First-principles data

At the DFT-r2SCAN level, the neutral Ru vacancy (site 1 of 4) in TaNbRu4Rh2 (space group Pmm2) (32-atom host supercell, chemical potentials taken from the elemental phases) shows a formation energy of 2.60 eV.
According to SOGGA11, Zr2Ti2SeS7 (space group Cm) (remark: doubtful: it includes the strain energy of another functional's geometry) has an excess enthalpy over a mechanical mixture of P2/m ZrTiSe4 and P2/m ZrTiS4 of -6.302 meV atom⁻¹.
According to DFT-r2SCAN, Ca4La3YIr4Zn4 (space group C2) has a formation enthalpy of -0.54 eV per atom.
At the rVV10 level, Ge substituting for Bi (site 2 of 5) in Bi5SbS4Te5 (space group Cm) (20% Ge) shows a computed E_LUMO − E_HOMO of 0.000 eV.
According to r2SCAN+SOC, a neutral Cu vacancy in LaCuAuGe2 (space group I-4m2) (25-atom cell, from the pure elements) (remark: doubtful: it includes the strain energy of another functional's geometry) has a formation energy of 0.49 eV.
According to SevenNet-l3i5 (machine-learned potential), Mn3SnC (space group Cmcm) has a bulk modulus B_0 of 161 GPa.
According to DFT-HSE06, ordered Sc2Te0.75Se2.25 (space group C2) has an avg. distance from Te to its 4 NNs of 2.884 Å and an avg. distance from Se to its 4 NNs of 2.721 Å.
At the DFT-r2SCAN level, a neutral Pd-on-Zr antisite in HfZr2Pd (space group P4/mmm) (32-atom host supercell, chemical potentials taken from the elemental phases) shows a formation energy of -0.31 eV.
At the DFT-r2SCAN level, Ir2PdSi2 (100) (space group P4/mbm) (10.5 Å thick film) shows a surface formation energy of 2.21 J/m^2.
According to DFT-HSE06, Au3Sn3Bi (space group R-3) has a computed electronic band gap of 0.00 eV.
According to r2SCAN+D3(BJ), HfSn3S4Se4 (space group P1) has a lattice constant a of 6.482 Å, a cell parameter along the b axis of 7.172 Å and a unit cell dimension c of 7.173 Å.
At the OFR2 level, MgPt2Si2 (space group C2/m) shows a mean density of states in a window of roughly ±0.4 eV centred on E_F of 0.279 states/eV per atom.